Calculated properties

crystal, space group, system, theory, remark, result
CaAuZn3, -, "thin (100)-oriented layer, thickness ≈ 8 Å", vdW-DF2, doubtful, mean density of states in a window of roughly ±0.2 eV centred on E_F 0.522 states/eV per atom
Ti2Pt3Zn, "C2/m, no. 12", "(100) surface plane, 12.3 Å thick film", SOGGA, -, mean density of states in a window of roughly ±0.2 eV centred on E_F 0.713 states/eV per atom; DOS spin polarization near E_F 7.60 %; highest spin magnetic moment among all atomic sites 0.394 μ_B
Zr5Ru4Ni, "P4/mmm, no. 123", "(101) surface plane, 9.5 Å thick film", HSE, doubtful, mean density of states in a window of roughly ±0.2 eV centred on E_F 0.514 states/eV per atom
Ba4Zn2In, "R-3m, no. 166", "(11-20) surface plane, 8.6 Å thick film", HISS, -, mean density of states in a window of roughly ±0.2 eV centred on E_F 0.713 states/eV per atom
Zr6C2O, "Pnnm, no. 58", "(010) surface plane, 11.3 Å thick film", SCAN+rVV10, -, mean density of states in a window of roughly ±0.2 eV centred on E_F 0.792 states/eV per atom
TaMo2Si6, "C2/m, no. 12", "(100) surface plane, 11.8 Å thick film", LDA, -, mean density of states in a window of roughly ±0.2 eV centred on E_F 0.355 states/eV per atom
Ta4VMo, -, "thin (110)-oriented layer, approx. thickness 9 Å, Nb instead of the outermost V", GGA-PBEsol, -, mean density of states in a window of roughly ±0.2 eV centred on E_F 1.075 states/eV per atom
Sc2AgGa, P4/mmm, "(110) surface, 11.7 Å film", HSE, -, mean density of states in a window of roughly ±0.2 eV centred on E_F 0.573 states/eV per atom